DFT results

Ca3Au2Bi2 (Cmmm), (061) surface | r²SCAN | work function φ: 3.54 eV
CrGeTe$_3$ (#148), scheme: MBD-FI, parts: layers | HSE06 without dispersion (on r2SCAN+rVV10's structures) | HSE06 exfoliation energy without dispersion correction: -0.7 meV/Å^2
YAP (YAlO$_3$) | the study of doping limits (r2SCAN, against HSE06's band edges) | n-type doping limit below the CBM: 1.70 eV | p-type dopability limit above the valence band edge: 0.87 eV
titanium germanide (Ti$_2$Ge) (#139) | r²SCAN | theoretical band gap E$_g$: 0.00 eV